{"formula": "V4Ti8ZnLi4N17", "sg": "I4/m, #87", "xc": "r²SCAN", "theoretical bandgap energy [eV]": 0.0}
{"formula": "Cu2GaGe", "sg": "P21/m", "xc": "r²SCAN", "ΔH_f [eV/atom]": 0.0}
{"formula": "Cu3O4", "sg": "Fm-3m, #225", "case": "(110) surface", "xc": "r²SCAN", "work function Φ [eV]": 6.2}
{"formula": "SnAlCr2Ti4", "sg": "P-4m2, #115", "case": "double counting: fixed, bands: pbesol, kelvin: 600", "xc": "PBEsol+DMFT at 600 K with a fixed double counting, paramagnetic", "band gap of the paramagnetic state from DMFT [eV]": 0.0, "DMFT mass enhancement": 1.94, "Sommerfeld coefficient γ per formula unit from DMFT [mJ/(mol K²)]": 54.8, "DMFT long-time local moment along one axis in the paramagnetic state, maximum over sites [μ_B]": 1.26, "maximum instantaneous local moment along a single axis (DMFT) [μ_B]": 2.50}